Computed values

At the GGA-PBE level, a (100)-oriented surface of lanthanum antimonide La2Sb [#139] (9.3 Å thick) shows an E_vac − EF of 2.82 eV.